First-principles data

Compound; Space group; Case; Functional; Result
SbSeS; C2/m, no. 12; at the lattice parameters of BiSeS; PBE+D3(BJ); "mean nearest-neighbour distance 2.461 angstrom; mean radius of the first coordination shell around the antimony site 2.954 angstrom"
TiSSe; -; freestanding sheet, under an in-plane biaxial strain of -1.2%; DFT-PBE; "mean nearest-neighbour distance 2.460 angstrom; thickness t measured between outermost atomic centres 2.999 angstrom; d_min(S–first shell) 2.403 angstrom; distance from S to its farthest first-shell neighbor 2.403 angstrom"
palladium nickel silicide PdNiSi₂; P2₁, no. 4; uniaxial ε_[001] = -2.25%, ε_⊥ = 0; DFT-PBEsol; "mean nearest-neighbour distance 2.395 angstrom; distance from Si to its farthest first-shell neighbor 3.041 angstrom"
rock-salt cadmium telluride; -; at the lattice parameters of HgTe; DFT-PBE; "mean nearest-neighbour distance 3.070 angstrom; average of the 6 shortest interatomic distances from the Cd site 3.070 angstrom"
β-iron monoboride; -; under biaxial strain of +2.4% in the (100) plane, other dimensions fixed; DFT-PBE; "mean nearest-neighbour distance 1.992 angstrom; d_min(Fe–first shell) 2.162 angstrom; distance from Fe to its farthest first-shell neighbor 2.209 angstrom"
germanium monosulfide (GeS); -; freestanding sheet, under an in-plane biaxial strain of +1.2%; DFT-PBEsol; "mean nearest-neighbour distance 2.372 angstrom; thickness t measured between outermost atomic centres 2.412 angstrom; d_min(S–first shell) 2.372 angstrom; distance from S to its farthest first-shell neighbor 2.519 angstrom"
Bi₂Te₂Se; -; freestanding sheet, under an in-plane biaxial strain of +2.4%; DFT-PBEsol; "mean nearest-neighbour distance 3.058 angstrom; thickness t measured between outermost atomic centres 7.016 angstrom; d_min(Te–first shell) 3.050 angstrom; distance from Te to its farthest first-shell neighbor 3.050 angstrom"
Pt₃S₂Se₄; P3m1, no. 156; under biaxial strain of +1.5% in the (0001) plane, other dimensions fixed; PBE+D3(BJ); "mean nearest-neighbour distance 2.493 angstrom; d_min(Se–first shell) 2.516 angstrom; distance from Se to its farthest first-shell neighbor 2.527 angstrom"
lanthanum copper oxysulfide (LaCuOS); P4/nmm, no. 129; uniaxial ε_[110] = +3%, ε_⊥ = 0; DFT-PBEsol; "mean nearest-neighbour distance 2.376 angstrom; d_min(S–first shell) 2.397 angstrom; distance from S to its farthest first-shell neighbor 2.397 angstrom"
Hg₂B₂O₅; P1̄, no. 2; at the lattice parameters of Cd₂B₂O₅; DFT-PBE; "mean nearest-neighbour distance 1.520 angstrom; average of the 6 shortest interatomic distances from the Hg site 2.456 angstrom"
Ti-W compound TiW₂; Cmmm, no. 65; under biaxial strain of +1.5% in the (001) plane, other dimensions fixed; DFT-PBE; "mean nearest-neighbour distance 2.740 angstrom; d_min(Ti–first shell) 2.738 angstrom; distance from Ti to its farthest first-shell neighbor 3.228 angstrom"
iron nickel boride FeNiB₂; Pmn2₁, no. 31; uniaxial ε_[100] = +1.5%, ε_⊥ = 0; DFT-PBE; "mean nearest-neighbour distance 1.976 angstrom; d_min(Ni–first shell) 2.136 angstrom; distance from Ni to its farthest first-shell neighbor 2.217 angstrom"